Calculated properties

Crystal  Symmetry  System  Functional  Remark  Result
AgF2H  R-3m  (0001) in-plane biaxial strain of +2%  PET-OMat-S+D3(BJ) (machine-learned potential)  -  strain energy 0.972 meV per atom; half-trace of the in-plane stress tensor (compression negative) 0.487 GPa
CdCr2VO6  R3  +1% [11-20] uniaxial strain  r²SCAN  doubtful: the cells may differ in a second way, such as a distortion that only some of them made, so their differences needn't come from the stated change  strain energy -9.376 meV per atom
Ge6Se5Te  C2/m  +1.5% [100] uniaxial strain  PET-MAD-S 1.6 (machine-learned potential)  -  strain energy 0.875 meV per atom; uniaxial stress (tension positive) 0.771 GPa
LaY3Ge2Mo2O16  C2  +1.5% biaxial strain in the (010) plane  r²SCAN  -  strain energy 4.728 meV per atom; half-trace of the in-plane stress tensor (compression negative) 4.256 GPa
ZrSnS2Se2  Cm  +1.5% biaxial strain in the (010) plane  PET-MAD-S 1.6 (machine-learned potential)  -  strain energy 2.914 meV per atom; half-trace of the in-plane stress tensor (compression negative) 1.204 GPa
InGaS3  Cmc21  -1% [001] uniaxial strain  PET-OMAD-S+D3(BJ) (machine-learned potential)  -  strain energy 0.701 meV per atom; uniaxial stress (tension positive) -1.062 GPa
Fe2Ru9Cu  P4/mmm  (001) in-plane biaxial strain of -1.5%  MACE-MPA-0 (machine-learned potential)  -  strain energy 7.529 meV per atom; half-trace of the in-plane stress tensor (compression negative) -6.246 GPa
TeI4  I41/amd  -2.4% biaxial strain in the (001) plane  SevenNet-0+D3(BJ) (machine-learned potential)  -  strain energy 2.304 meV per atom; half-trace of the in-plane stress tensor (compression negative) -0.397 GPa
Cu2HgTiS4  I-42m  +1.5% [100] uniaxial strain  r²SCAN  -  strain energy 0.512 meV per atom; uniaxial stress (tension positive) 0.585 GPa
SnO2  I4/m  [100]–[001] shear strain: +3.38%  GGA-PBEsol  -  strain energy 3.113 meV per atom; shear stress τ 1.931 GPa
Ag3AsO4  P-43n  (001) in-plane biaxial strain of -3%  PET-MAD-S 1.6 (machine-learned potential)  -  strain energy 6.749 meV per atom; half-trace of the in-plane stress tensor (compression negative) -2.499 GPa
Ta4Os2NiPdSn4  I-4  (001) in-plane biaxial strain of +3%  r²SCAN  -  strain energy 28.89 meV per atom; half-trace of the in-plane stress tensor (compression negative) 7.705 GPa